First-principles data

Formula & Symmetry & Theory & Result \\
\hline
Rb$_2$TiMoN$_4$ & I$\bar{4}$ & r2SCAN meta-GGA & mean Bader atomic volume of rubidium 25.5 Å³; mean Bader atomic volume of titanium 8.9 Å³; mean Bader atomic volume of molybdenum 11.9 Å³; mean Bader atomic volume of nitrogen 19.0 Å³ \\
Sr$_2$RuO$_5$ & Pnma & HSE06 hybrid DFT & theoretical VBM–CBM gap 1.5 eV \\
C$_{13}$H$_{12}$N$_4$O$_3$S & P2$_1$/m & HSE06 hybrid DFT & theoretical smallest direct band-gap energy E$_g$,dir 2.52 eV; theoretical E$_g$ (with SOC) 2.50 eV \\
NbCoZn$_2$ & F$\bar{4}$3m & r2SCAN meta-GGA & stiffness matrix element C$_{11}$ 185 GPa; stiffness matrix element C$_{12}$ 136 GPa; stiffness matrix element C$_{44}$ 90.5 GPa \\
ZrAs$_2$ & P4/nmm & r2SCAN meta-GGA & unscreened free-carrier plasma energy ħω_p 5.26 eV; lowest unscreened intraband plasma energy over electric-field directions 2.46 eV; position of the lowest plasmon resonance 18.69 eV; solar absorptance of an opaque sample 45 %; visible transmittance T$_{vis}$ at a film thickness of 10 nm 20 %; hyperbolic window width 0.25 eV \\
AgW$_2$O$_2$F$_9$ & P2/c & r²SCAN+rVV10 & magnitude of the O quadrupole coupling constant 3.19 MHz; max. NQR freq. (O) 0.958 MHz \\
MnTi$_2$Se$_2$S$_2$ & C2/m & r2SCAN meta-GGA & B$_0$ 64 GPa \\
Ba$_2$CaSnSe$_4$ & P2/m & r²SCAN+rVV10 & mean net atomic charge of Ba from Bader analysis 1.41 e; mean net atomic charge of Ca from Bader analysis 1.52 e; mean net atomic charge of Sn from Bader analysis 0.95 e; mean net atomic charge of Se from Bader analysis -1.32 e \\
BaYAu$_2$ & P4/mmm & r2SCAN meta-GGA & electronic density of states N(E$_F$) with SO coupling 0.83 per eV per atom \\
C$_{10}$H$_{12}$CuN$_4$O$_4$ & P2$_1$/c & r²SCAN+rVV10 & E$_f$ -0.3 eV per atom \\
MgRh$_6$Ga$_5$ & Immm & r2SCAN meta-GGA & lightness (L*) 74; CIELAB a* -1; CIELAB b* (+ yellow, − blue) -1; chroma (C*$_{ab}$) 1 \\
La$_2$Pd$_5$Si$_3$ & Cmc2$_1$ & r2SCAN meta-GGA & PDOS(E$_F$) of lanthanum 5d orbitals per eV per atom of La 0.84; PDOS(E$_F$) of lanthanum 4f orbitals per eV per atom of La 0.090; PDOS(E$_F$) of palladium 4d orbitals per eV per atom of Pd 0.28; PDOS(E$_F$) of silicon 3p orbitals per eV per atom of Si 0.60 \\
Y$_2$MgPt$_2$ & P4/mbm & r2SCAN meta-GGA & DOS at E$_F$ 0.63 per eV per atom \\
Ta$_2$Fe$_5$AlB$_2$ & P4/mbm & r2SCAN meta-GGA & magnetisation μ$_{0M}$ 0.022 T; Fermi-level spin polarization -17 % \\
Hf$_3$Fe$_2$Ir & P4/mmm & r2SCAN meta-GGA & volume scaling exponent of the magnetic moment 2.77; bulk modulus −V(∂P/∂V) 174 GPa \\
Ca5Pd2Si & I4/mcm & r2SCAN meta-GGA & volume scaling exponent of the magnetic moment -1.54; bulk modulus −V(∂P/∂V) 41.8 GPa \\
CaY$_2$As$_2$ & P4/mbm & r2SCAN meta-GGA & real part of the dielectric constant at a wavelength of 633 nm 9.1; ε$_2$ at 633 nm 11 \\
CaAgSbTe$_3$ & P2$_1$/m & r²SCAN+rVV10 & conduction-band effective mass 0.28 m₀ \\
MgZr$_2$Ge$_2$ & P4/mbm & r2SCAN meta-GGA & spectral position of the reflectivity minimum 410 nm; R at the reflectance dip 45 % \\
CrMnGaC & P$\bar{3}$m1 & r2SCAN meta-GGA & volume scaling exponent of the magnetic moment 1.44; bulk modulus −V(∂P/∂V) 153 GPa \\
KHg$_2$RuBr$_8$ & P$\bar{1}$ & r²SCAN+rVV10 & hole mass m$_h$ along the layers 1.9 m₀; effective hole mass for density of states calculations 3.5 m₀; effective density of states in the valence band at 300 K 1.7e+20 cm^-3; energy offset ΔE to the next same-spin valence band 0.35 eV; absolute energy difference between the majority- and minority-spin VBMs 0.28 eV \\
TmCuGe & P6$_3$/mmc & r2SCAN meta-GGA & E$_f$ -0.8 eV per atom \\
Cs3Ca2US6 & C2/m & r²SCAN+rVV10 & energy offset ΔE to the next same-spin valence band 0.63 eV; absolute energy difference between the majority- and minority-spin VBMs 0.68 eV \\
Li5Co2MnO8 & P1 & HSE06 hybrid DFT & theoretical smallest direct band-gap energy E$_g$,dir 2.77 eV \\